Computed values

Rh diffusion by exchange with a vacancy in HfB2 (P6/mmm) (on the Hf sublattice, in a pair with one Hf vacancy) was studied in RPBE on r2SCAN geometries (remark: the same calculation in r2SCAN missed its lab check; may not be converged with the cell's size), where its activation energy for diffusion with a frozen-in vacancy concentration equals 4.31 eV. Ge diffusion by exchange with a vacancy in NbN (P-6m2) (on the Nb sublattice, in a pair with one Nb vacancy) was studied in optB86b-vdW on r2SCAN geometries (remark: the same calculation in r2SCAN missed its lab check), where its activation energy for diffusion with a frozen-in vacancy concentration equals 2.21 eV. W diffusion by exchange with a vacancy in AlMo3 (Pm-3n) (on the Mo sublattice, in a pair with one Mo vacancy) was studied in PBEsol on r2SCAN geometries (remark: the same calculation in r2SCAN missed its lab check), where its activation energy for diffusion with a frozen-in vacancy concentration equals 3.48 eV. Within RPBE on r2SCAN geometries, Rh diffusion by exchange with a vacancy in IrSi (Pnma) (substitutional on the Ir site, paired with an Ir vacancy, b < a < c setting) (remark: the same calculation in r2SCAN missed its lab check; an upper bound) is found to have an activation energy for diffusion with a frozen-in vacancy concentration of 2.55 eV.